Formula	Case	Theory	Remark	Result
amorphous form of InGaZnO4	In atom (bonded to 6 O; 3.63 Å from the defect) at interstitial H (charge +1; as a hydroxyl; nearest metals In at 2.6 Å, In at 2.7 Å, Ga at 3.0 Å, Ga at 3.0 Å and Zn at 3.4 Å)	r²SCAN	such values missed their lab check, which had only other elements; a learned potential made the glass	quadrupole coupling C_Q of ¹¹⁵In -119 MHz; field-gradient asymmetry η 0.38
amorphous In-Ga-Zn oxide (In:Ga:Zn = 4:1:1)	In atom (with a share of the trapped electrons; neighbours O at 2.10, 2.15, 2.18 and 2.33 Å; nearest metal In at 3.04 Å; 5.82 Å from the defect) at interstitial H (charge -1; as a hydroxyl; nearest metals Ga at 2.4 Å, In at 2.6 Å, In at 2.7 Å, In at 2.8 Å and In at 3.2 Å)	LAK on r²SCAN geometries	such values missed their lab check, which had only other elements; a learned potential made the glass; metals trap two of the electrons, and in HSE06 such forms are almost never as stable as charge +1; includes a lasting rearrangement of the glass	quadrupole coupling C_Q of ¹¹⁵In 278 MHz; field-gradient asymmetry η 0.30
In-Ga-O in the amorphous phase (In:Ga at. ratio 2:1)	In atom (bonded to 6 O at 2.08 to 2.42 Å), non-defective cell, melt-quench realization 1	r²SCAN with semicore states	such values missed their lab check, which had only other elements; a learned potential made the glass	quadrupole coupling C_Q of ¹¹⁵In 375 MHz
a-In–Ga–Zn–O with cation ratio In:Ga:Zn = 2:1:1	In atom (bonded to 5 O; 2.68 Å from the defect) at interstitial H (charge +1; as a hydroxyl; nearest metals Zn at 2.5 Å, In at 2.7 Å, In at 2.8 Å, In at 3.2 Å and In at 3.2 Å)	HSE06 on r²SCAN geometries	such values missed their lab check, which had only other elements; a learned potential made the glass	quadrupole coupling C_Q of ¹¹⁵In -191 MHz